First-principles data

According to r²SCAN, La2PtGa8 [#123] has an optical dielectric constant (real part, 633 nm) of -5.2 and an optical dielectric constant (imaginary part, 633 nm) of 28.